Task: estimate the r²SCAN result for hexagonal Y3Cu2Si4 (#189).
Answer: formation energy -0.79 eV/atom